We ran r2SCAN+rVV10 on the reaction C5H14NSi* → CH2* + C4H12NSi* at a full inhibitor layer of (dimethylamino)trimethylsilane (bound by SiMe3(NMe2) → SiC5H14N* + ½ H2; 2.0 per nm²) on bare Mo(110) surface (slab cell with a surface area of 1.54 nm²) and found that its Si-C distance at the transition state (a bond that the reaction breaks) is 2.10 Å, its lower bound on the transition state's imaginary frequency is 153 cm-1 and its zero-point correction to the activation barrier is -0.04 eV.
We ran r2SCAN+rVV10 on the reaction C6H17N2Si* → CH2* + C5H15N2Si* at a full inhibitor layer of bis(dimethylamino)dimethylsilane (bound by SiMe2(NMe2)2 → SiC6H17N2* + ½ H2; 1.9 per nm²) on bare Ru(0001) (1.57 nm² cell) and found that its Si-C distance at the transition state (a bond that the reaction breaks) is 1.95 Å, its lower bound on the transition state's imaginary frequency is 112 cm-1 and its zero-point correction to the activation barrier is -0.07 eV.